## Pt₂Ca₅ (No. 166)
r²SCAN results
crystal density: 4.11 g cm⁻³
energy above the convex hull of competing phases: 182 meV per atom
cohesive energy per atom: 3.67 eV per atom
DOS at E_F: 0.47 per eV per atom

## NiIr4Ga3 (I4/mmm)
r²SCAN results
crystal density: 15.91 g cm⁻³
energy above the convex hull of competing phases: 4 meV per atom
cohesive energy per atom: 5.53 eV per atom
DOS at E_F: 0.26 per eV per atom

## α-Ti₂O₃
HSEsol results
crystal density: 4.67 g cm⁻³
energy above the convex hull of competing phases: 13 meV per atom
measured: density 4.56 g/cm³

## YGd₂O₃ClF₂ (No. 129)
r2SCAN+rVV10 results
crystal density: 6.56 g cm⁻³
energy above the convex hull of competing phases: 13 meV per atom
cohesive energy per atom: 6.68 eV per atom

## HgTiO3 (P-1)
r²SCAN results
crystal density: 7.59 g cm⁻³
cohesive energy per atom: 4.84 eV per atom

## Au₄Ag (No. 87)
r²SCAN results
crystal density: 17.02 g cm⁻³
energy above the convex hull of competing phases: 3 meV per atom
cohesive energy per atom: 3.33 eV per atom
DOS at E_F: 0.26 per eV per atom

## Zr₃Si₃TeSe₂ (No. 35)
r²SCAN results
crystal density: 5.73 g cm⁻³
energy above the convex hull of competing phases: 9 meV per atom
cohesive energy per atom: 5.36 eV per atom
DOS at E_F: 0.16 per eV per atom

## Mo₆WTi₂₁N₃₀ (No. 162)
r²SCAN results
crystal density: 6.41 g cm⁻³
cohesive energy per atom: 6.41 eV per atom
DOS at E_F: 0.438 per eV per atom

## TeO₃ (No. 227)
r²SCAN results
crystal density: 4.66 g cm⁻³
energy above the convex hull of competing phases: 27 meV per atom
cohesive energy per atom: 3.61 eV per atom
measured: TeO3 (R-3c): density 5.07 g/cm³

## Al₈Os₈Ru₈Ti₆CsAs₂ (No. 123)
r²SCAN results
crystal density: 10.02 g cm⁻³
energy above the convex hull of competing phases: 45 meV per atom
DOS at E_F: 0.55 per eV per atom

## WTeO₆ (No. 148)
r2SCAN+rVV10 results
crystal density: 7.15 g cm⁻³
energy above the convex hull of competing phases: 17 meV per atom
cohesive energy per atom: 5.14 eV per atom

## Th5N6 (C2/m)
r²SCAN results
crystal density: 10.88 g cm⁻³
energy above the convex hull of competing phases: 66 meV per atom
cohesive energy per atom: 7.05 eV per atom
DOS at E_F: 0.22 per eV per atom